{"formula": "4H-SiC", "sg": "P63mc", "case": "Nb on Si's site, 4H polytype, charge 0, spin 1/2, on the quasi-cubic site of Si, about C1 symmetry, nucleus: Si with 4 C at 1.86 to 1.91 Å, 3.02 Å from the atom with the most spin", "xc": "r2SCAN on HSE06 geometries", "remark": "not fully relaxed; the isotropic part lacks core polarization", "isotropic hyperfine constant a(²⁹Si) [MHz]": -44.2, "²⁹Si anisotropic hyperfine parameter b (with A∥ = a + 2b) [MHz]": -1.29}
{"formula": "Si", "case": "Au_{Si}–Bi_{Si} center, charge -1, spin 1/2, about C1 symmetry, nucleus: Si with 3 Si at 2.32 to 2.36 Å and 1 Au at 2.37 Å, 3.91 Å from the atom with the most spin", "xc": "DD-PBE0 on HSE06 geometries", "remark": "the isotropic part lacks core polarization", "isotropic hyperfine constant a(²⁹Si) [MHz]": -69.0, "²⁹Si anisotropic hyperfine parameter b (with A∥ = a + 2b) [MHz]": -19.1}